First-principles data

Calculations on Ti3MoCN in Imm2 with HISS yield a theoretical band gap Eg of 0.00 eV.